First-principles data

InGaZnO4 (amorphous, quench rate = 3 K/ps), O atom (bonded to 2 In and 3 Zn; to 2 In and 2 Zn without the defect; 2.77 Å from the defect) at an O vacancy (charge 0; the missing O was bonded to 1 In, 1 Ga and 2 Zn; nearest metals Zn at 1.4 Å, Zn at 1.7 Å, In at 2.3 Å, Ga at 2.7 Å and Ga at 3.1 Å)
functional: HSE06 on r2SCAN geometries
remark: such values missed their lab check; a learned potential made the glass; includes a lasting rearrangement of the glass
nuclear quadrupole coupling constant C_Q of ¹⁷O: -1.63 MHz

amorphous InZnO_x (In/Zn = 2/1), O atom (bonded to 2 In and 2 Zn; 2.85 Å from the defect) at interstitial H (charge -1; as a hydroxyl; nearest metals Zn at 2.6 Å, In at 2.7 Å, In at 2.8 Å, Zn at 2.9 Å and In at 3.1 Å)
functional: HSE06 on r2SCAN geometries
remark: such values missed their lab check; a learned potential made the glass; it may ionize in a larger cell; metals trap two of the electrons, and in HSE06 such forms are almost never as stable as charge +1
nuclear quadrupole coupling constant C_Q of ¹⁷O: 1.23 MHz